Simulation summary

| crystal | space group | case | method | computed surface band gap [eV] |
|---|---|---|---|---|
| rhombohedral CaAg2(CO3)2 | R-3, No. 148 | (0001) face, Ag termination above CO3 | r2SCAN | 1.69 |
| trigonal Ba3Sc2WO9 | P-3m1, No. 164 | (10-11) face, half a layer of BaO termination above ScO2 | r2SCAN | 2.56 |
| triclinic C12H12Br2N2Zn | P-1, No. 2 | (10-1) face, Br (out of H2Br2) termination above H (out of CH), H, ZnBr (out of ZnCBr), C (out of C2H), half a layer of C2H2, N, CH (out of C2H), N, C (out of ZnCBr), C (out of CH), CH3, CH, C, C2H, CH2, C, H2Br (out of H2Br2) and C | r²SCAN+rVV10 | 2.28 |
| Ba6Te2Se3S | C2/m | (11-2) surface, ending in Ba6Te2Se3S over Ba6Te2Se3S | r²SCAN+rVV10 | 2.01 |
| orthorhombic Ta2O5 | Pmmn, No. 59 | (100) face, Ta2O5 termination above Ta2O5 | r2SCAN | 2.47 |
| Te2SeO7 | Pmn21 | (110) surface, ending in O over O and O | r²SCAN+rVV10 | 3.64 |
| orthorhombic Zr3WN6 | Cmc21, No. 36 | (110) face, N termination above ZrN | r2SCAN | 1.98 |
| monoclinic YIrO4 | P21/c, No. 14 | (10-1) face, 2 O termination above O | r2SCAN | 0.00 |
| PbSb2O6-type CaSb2O6 | P-31m, No. 162 | (10-10) face, half a layer of CaO2 termination above Sb | r2SCAN | 2.92 |
| trigonal MnPdTeO6 | P-31c, No. 163 | (10-12) face, 2 O termination above 2 O and PdTe | r²SCAN+U | 0.78 |
| orthorhombic MnTiSb2O8 | Cmmm, No. 65 | (010) face, 2 O termination above MnTiSb2O4 | r²SCAN+U | 0.72 |
| hexagonal KZnBe3F9 | P-6c2, No. 188 | (11-20) face, half a layer of Be2F4 termination above F | r2SCAN | 5.23 |
| B | Pnnm | (010) surface, ending in B (out of 3 B) over 2 B (out of 3 B), 2 B, 2 B, 2 B, 2 B, 3 B, 3 B and 2 B | r2SCAN | 0.87 |
| orthorhombic Ba5Ir2O10 | C2221, No. 20 | (110) face, half a layer of Ba4O2 termination above O | r2SCAN | 0.29 |
| Sr2GaWO6 | P21/c | (100) surface, ending in half a plane of Ga over O | r²SCAN+U | 1.36 |
| tetragonal AgInSe2 | - | (110) face, AgInSe2 termination above AgInSe2 | r²SCAN+rVV10 | 0.36 |